AlGa₄BAs₆ [P3m1] by PBEsol → elastic constant C44 40.68 GPa, Poisson's ratio (Hill average) 0.253, Vickers hardness (empirical estimate) 6.742 GPa, longitudinal speed of sound in a polycrystal 5.191 km/s, transverse speed of sound in a polycrystal 2.986 km/s, elastic Debye temperature 356.9 K
SnBa₂F₆ [Immm] by PBEsol → mean electron effective mass 0.97 electron masses
Cd₃HgTe₄ [I4̄2m] by HISS+SOC → calculated band gap 1.1 eV [observed: Cd0.75Hg0.25Te (alloy, F-43m): optical gap 1.03 eV (film, electrodeposited, annealed at 300 C, optical absorption)]
LaSr₂AgSe₄ [P2/m], keeping the NaSr₂LaSe₄ lattice by HISS → calculated smallest direct gap 2.657 eV
Ga₃AlFe₂ [C2] by PBEsol+SOC → net magnetic moment 0.3 μB per atom
CoTiSi [P6₃mc] by PET-OMat-S (machine-learned potential) → formation energy -0.7 eV per atom
CuHgInTe3 [Cm] by PBEsol → volume 31 Å³ per atom
IrRhHgGa [F-43m] by HSE06 → calculated band gap 0.0 eV